DFT results

HfO<sub>2</sub> (Pca2<sub>1</sub>), Ti-for-Hf substitution, charge -1, spin 1/2, about C1 symmetry
functional: PBEsol on HSE06 geometries
remark: the electron may be partly the host's own
total net spin on hafnium atoms: 0.05 electrons
total net spin on oxygen atoms: 0.10 electrons
total net spin on titanium atoms: 0.85 electrons

HfZrO4 (Pc), Si on Hf's site next to Si on Hf's site, polar orthorhombic phase, Hf and Zr in alternate (001) planes, charge -1, spin 1/2, about C1 symmetry
functional: PBEsol on HSE06 geometries
remark: this charge is never the stable one
total net spin on hafnium atoms: 0.16 electrons
total net spin on oxygen atoms: 0.29 electrons
total net spin on silicon atoms: 0.00 electrons
total net spin on zirconium atoms: 0.55 electrons